Computed values

Task: estimate the RPBE result for intragranular diffusion of Pb in bulk Rh (remark: the same calculation in r2SCAN missed its lab check).
Answer: migration barrier of the pair of substitutional Pb and a vacancy on Rh sites 1.80 eV